optB88-vdW//rev-vdW-DF2 run on cyclo-CCHCHCHCH–Mo adsorbed on the Si termination of Mo5Si3(110) (remark: the same calculation in rev-vdW-DF2 missed its lab check) finished: formation energy, ΔE_form, using solid Mo, CH4 gas and H2 gas as references = 5.39 eV
optB88-vdW//rev-vdW-DF2 run on single Ru adatom on Ru(10-15) with O preadsorbed at 13.3 × 10¹⁴ atoms/cm², simulation cell of 1.35 nm² in the surface plane (remark: the same calculation in rev-vdW-DF2 missed its lab check on clean surfaces; the layer rearranges into a higher form than its reference, and a lower one may exist; the search may have missed a lower arrangement of the layer) finished: formation energy relative to the Ru bulk phase = 0.67 eV, coverage-induced change in adsorption energy from the clean surface (positive if weaker) = 0.28 eV
rev-vdW-DF2 run on AlH(CH3) adsorbed on Al/Sc-terminated Al3Sc(111) precovered with 2.5 (MeCp) per nm², 2.03 nm² cell (remark: this method missed its lab check on clean surfaces; the surface itself rearranges; may include a further rebuilding of the surface) finished: formation energy from bulk Al and gaseous CH4 = -0.12 eV
HSE06 hybrid DFT run on O-vacancy defect near the SiO2/Si0.25Ge0.75(001) interface, Si0.25Ge0.75 strain-free, molecular O2 reference state, Fermi level at E_v of Si0.25Ge0.75, site bonded to 2 Si lying 1.6 Å into amorphous SiO2 from interface 2 (remark: one site in one model; not checked against measurements) finished: formation energy, charge state +2 = 7.73 eV, formation energy, charge state +1 = 7.61 eV, formation energy, charge state 0 = 5.16 eV